Formula, Symmetry, Case, Theory, Result
AgGa3As2Se2, P-4m2, N on Se's site, r²SCAN with HSE06 band edges, E(0/-1) - E_VBM 0.17 eV; E_CBM - E(0/-1) 0.77 eV
cubic SrPdSi, P2_13, "(111) surface plane, terminated by a half layer of Sr over Pd", r²SCAN, WF 3.65 eV